First-principles data

TmSeO$_{3}$Cl (Pnma, No. 62), (010) facet, 6.9 Å slab; r²SCAN; IP 7.52 eV